Simulation summary

Sn2C (P-3m1) by DFT-r2SCAN => mass per unit volume 6.60 g cm⁻³, energy relative to the most stable decomposition products 943 meV per atom, cohesive energy (E_coh) 3.77 eV per atom, DOS at the Fermi level 0.27 per eV per atom
Nb4Fe7Ge (P-3m1) by DFT-r2SCAN => shear modulus 91 GPa, modulus of elasticity 233 GPa